ullmannite-type IrSbSe (P213) by r2SCAN meta-GGA -> ΔE(VB1–VB2) 0.13 eV
LaAu4Ge2 (Cmmm, no. 65) by r2SCAN meta-GGA -> ε″ (interband, 3 eV) 13, ε″ (interband, 5 eV) 6.5
SrPdTeO6 (P312) by r2SCAN meta-GGA -> average QTAIM atomic volume of Sr 17.7 Å³, average QTAIM atomic volume of Pd 11.1 Å³, average QTAIM atomic volume of Te 8.7 Å³, average QTAIM atomic volume of O 14.9 Å³
Rb2TlGaF6 (Fm-3m, no. 225) by r²SCAN shifted to the HSE06 gap -> direct absorption onset at α = 10 μm⁻¹ 6.16 eV, α_direct at λ = 589 nm 0.00 per μm, theoretical maximum power conversion efficiency of a 0.5 μm thick solar cell from direct absorption 0.0 %
Mg3In12Sn (P4/mmm), 119Sn Mössbauer spectrum by r2SCAN meta-GGA -> Sn isomer shift δ (vs. CaSnO3 or SnO2) 2.92 mm/s, electric quadrupole splitting at the tin nucleus -0.35 mm/s, principal component of the electric field gradient at the tin site 4.22 ×10²¹ V/m², electric field gradient asymmetry η at the tin nucleus 0.00
C14H14IN3O3S (P-1, no. 2) by r²SCAN+rVV10 -> electron effective mass along [010] 22 m_0, electron mass in a direction 3° away from the perpendicular to the b–c plane 38 m_0
Sc3Cu8Zn (R3m) by r2SCAN meta-GGA -> elastic shear modulus 49.0 GPa, Young's modulus E 130 GPa, Poisson's coefficient ν 0.32, density 6.91 g/cm^3, incompressibility K 121 GPa, universal anisotropy factor AU 0.14
Ta2NiGe (P-1, no. 2) by r2SCAN meta-GGA -> average imaginary part of the interband relative permittivity (800–2500 nm) 38